Ruddlesden–Popper Ba3Hf2S7 (I4/mmm) by PBEsol => electron effective mass m* 0.23 m0
LaAuS2 (Pnnm) by r²SCAN => electron effective mass m* 0.39 m0
BaSbAsO6 (P312) by PBEsol => electron effective mass m* 0.44 m0
SrHfP2O8 (P-3) by vdW-DF3-opt1 (remark: doubtful: this method may have relaxed the cell to another structure than the given one) => electron effective mass m* 1.09 m0
Hf2SnS5Se (P3m1) by r2SCAN+D3(BJ) => electron effective mass m* 0.52 m0
Ag2HgSiS4 (I-42m) by MS1 => electron effective mass m* 0.19 m0
zinc metastannate (ZnSnO3) (Amm2) by HSE06 => electron effective mass m* 0.29 m0
KAlS2 (C2) by r²SCAN => electron effective mass m* 0.39 m0
Cd2HgZnS4 (Pmm2) by GLLB-SC => electron effective mass m* 0.14 m0
BeZnSi2P4 (I-4) by AK13 => electron effective mass m* 0.42 m0
Mg2SnGeN4 (Pc) by rev-vdW-DF2 => electron effective mass m* 0.21 m0
Ga2AlP2Sb (I-4m2) by PBEsol+D3(BJ) => electron effective mass m* 0.13 m0
Ga4BP5 (R3m) by AM05 => electron effective mass m* 0.25 m0
Cu2SiO3 (Cmc21) by r²SCAN (remark: doubtful) => electron effective mass m* 1.03 m0
InAl2As2Sb (P3m1) by PBEsol+D3(BJ) => electron effective mass m* 0.06 m0
LiLa2CuO2S2 (P-4m2) by AM05 (remark: doubtful) => electron effective mass m* 0.59 m0